Q: What does r²SCAN give for Ca2BiInO6 (R3)?
A: The E$_{f}$ is -2.1 eV atom⁻¹.

Q: What does r²SCAN give for Zr5Ru19P12 (P-62m)?
A: The E$_{f}$ is -0.9 eV atom⁻¹.

Q: What does r²SCAN give for LaNi (Cmcm)?
A: The E$_{f}$ is -0.3 eV atom⁻¹.
Experimentally, it has a formation enthalpy of -49.6 kJ/mol, or -0.257 eV/atom (CrB type).

Q: What does r²SCAN give for VMnGa$_{5}$ (No. 65)?
A: The E$_{f}$ is -0.2 eV atom⁻¹.